Calculated properties

- Sm$_2$O$_2$Se (P-3m1, #164), temp. 600 K: DFT (r2SCAN) lattice component of thermal conductivity (κ$_l$) 6.4 W/m·K, isotopically pure lattice thermal conductivity 6.6 W/m·K, lattice thermal conductivity including grain-boundary scattering (100 nm grains) 4.8 W/m·K, lattice contribution to the thermal diffusivity 3.0 mm²/s, C$_V$/V 2.15 MJ/(m³ K), heat-capacity-weighted anharmonic linewidth-to-frequency ratio in percent 2.8
- NiRuSe$_4$ (P2$_1$/c, #14), temp. 600 K: DFT (r2SCAN) κ$_{ph}$ ∥ a 4.5 W/m·K, lattice thermal conductivity κ$_l$ in the b direction 5.3 W/m·K, κ$_L$ along c 5.3 W/m·K
- BeSnN$_2$ (Pna2$_1$, #33), temp. 600 K: DFT (r2SCAN) lattice component of thermal conductivity (κ$_l$) 8.0 W/m·K, isotopically pure lattice thermal conductivity 8.3 W/m·K, lattice thermal conductivity including grain-boundary scattering (100 nm grains) 5.2 W/m·K, lattice contribution to the thermal diffusivity 2.4 mm²/s, C$_V$/V 3.35 MJ/(m³ K), heat-capacity-weighted anharmonic linewidth-to-frequency ratio in percent 1.5
- Mn3TeO6 (R-3), at 600 K: r2SCAN+U lattice component of thermal conductivity (κ$_l$) 2.1 W/m·K, isotopically pure lattice thermal conductivity 2.1 W/m·K, lattice thermal conductivity including grain-boundary scattering (100 nm grains) 1.9 W/m·K, lattice contribution to the thermal diffusivity 0.66 mm²/s, C$_V$/V 3.17 MJ/(m³ K), heat-capacity-weighted anharmonic linewidth-to-frequency ratio in percent 7.0